DFT results

When Au1 N1 Zr3 in No. 63 is calculated with r2SCAN, the field gradient Vzz (N) is 0.39 ×10²¹ V/m², the field gradient's asymmetry (N) is 0.89, the quadrupole coupling size (N) is 0.194 MHz and the highest NQR line (N) is 0.189 MHz.
When F6 Li1 Tl1 Zr1 in No. 163 is calculated with r2SCAN, the field gradient Vzz (Zr) is 1.92 ×10²¹ V/m², the field gradient's asymmetry (Zr) is 0.00, the quadrupole coupling size (Zr) is 8.16 MHz, the highest NQR line (Zr) is 2.45 MHz, the field gradient Vzz (F) is 2.11 ×10²¹ V/m² and the field gradient's asymmetry (F) is 0.35.
We ran r²SCAN+rVV10 on C16H16CuN4O8 in No. 2 and found that its field gradient Vzz (Cu) is -16.1 ×10²¹ V/m², its field gradient's asymmetry (Cu) is 0.25, its quadrupole coupling size (Cu) is 85.7 MHz and its highest NQR line (Cu) is 43.3 MHz.
We ran r2SCAN on Y5Co2Rh in I4/mcm and found that its field gradient Vzz (Co) is 4.88 ×10²¹ V/m², its field gradient's asymmetry (Co) is 0.35, its quadrupole coupling size (Co) is 49.6 MHz, its highest NQR line (Co) is 10.5 MHz, its field gradient Vzz (Rh) is -6.92 ×10²¹ V/m² and its field gradient's asymmetry (Rh) is 0.39.
We ran r²SCAN+rVV10 on Cs1 H1 I1 in No. 71 and found that its field gradient Vzz (Cs) is 6.67 ×10²¹ V/m², its field gradient's asymmetry (Cs) is 0.27, its quadrupole coupling size (Cs) is 0.554 MHz, its highest NQR line (Cs) is 0.118 MHz, its field gradient Vzz (H) is 3.04 ×10²¹ V/m² and its field gradient's asymmetry (H) is 0.02.
When O4 Rb1 Sb1 Ti1 in No. 11 is calculated with r2SCAN, the field gradient Vzz (Rb) is 4.26 ×10²¹ V/m², the field gradient's asymmetry (Rb) is 0.76, the quadrupole coupling size (Rb) is 13.8 MHz, the highest NQR line (Rb) is 7.51 MHz, the field gradient Vzz (Ti) is -1.18 ×10²¹ V/m² and the field gradient's asymmetry (Ti) is 0.38.
We ran r²SCAN+rVV10 on Ag1 K1 S2 Zn1 in No. 67 and found that its field gradient Vzz (Zn) is 1.78 ×10²¹ V/m², its field gradient's asymmetry (Zn) is 0.51, its quadrupole coupling size (Zn) is 5.24 MHz, its highest NQR line (Zn) is 1.50 MHz, its field gradient Vzz (S) is 2.81 ×10²¹ V/m² and its field gradient's asymmetry (S) is 0.56.
We ran r2SCAN on Ti6FeZn in I4/mmm and found that its field gradient Vzz (Fe) is -1.13 ×10²¹ V/m², its field gradient's asymmetry (Fe) is 0.00, its field gradient Vzz (Zn) is -1.25 ×10²¹ V/m², its field gradient's asymmetry (Zn) is 0.00, its quadrupole coupling size (Zn) is 3.69 MHz and its highest NQR line (Zn) is 1.11 MHz.
We ran r2SCAN on Ca2PdSi in Amm2 and found that its field gradient Vzz (Pd) is -13.0 ×10²¹ V/m², its field gradient's asymmetry (Pd) is 0.24, its quadrupole coupling size (Pd) is 207 MHz, its highest NQR line (Pd) is 61.4 MHz, its field gradient Vzz (Si) is 1.02 ×10²¹ V/m² and its field gradient's asymmetry (Si) is 0.27.
We ran r2SCAN on Sc2MgIr3 in Cmmm and found that its field gradient Vzz (Sc) is 0.33 ×10²¹ V/m², its field gradient's asymmetry (Sc) is 0.46, its quadrupole coupling size (Sc) is 1.78 MHz, its highest NQR line (Sc) is 0.374 MHz, its field gradient Vzz (Mg) is -0.27 ×10²¹ V/m² and its field gradient's asymmetry (Mg) is 0.18.
We ran r²SCAN+rVV10 on Bi1 Cl4 Na1 in No. 15 and found that its field gradient Vzz (Na) is 0.198 ×10²¹ V/m², its field gradient's asymmetry (Na) is 0.18, its quadrupole coupling size (Na) is 0.499 MHz, its highest NQR line (Na) is 0.251 MHz, its field gradient Vzz (Bi) is -8.05 ×10²¹ V/m² and its field gradient's asymmetry (Bi) is 0.65.
When ordered PtIn0.5Al0.5 in No. 47 is calculated with r2SCAN, the field gradient Vzz (In) is 4.87 ×10²¹ V/m², the field gradient's asymmetry (In) is 0.48, the quadrupole coupling size (In) is 90.8 MHz, the highest NQR line (In) is 14.9 MHz, the field gradient Vzz (Al) is -0.71 ×10²¹ V/m² and the field gradient's asymmetry (Al) is 0.39.